Computed values

r²SCAN predicts that stannite Cu₂HgSnSe₄ (I4̄2m, #121) has a bulk elastic modulus of 60 GPa.